r²SCAN run on antiperovskite Ni3ZnN finished: ΔH_f = -0.17 eV atom⁻¹
r²SCAN run on Lu2Zr3Pt3 in No. 63 finished: volume per atom = 20.6 Å^3/atom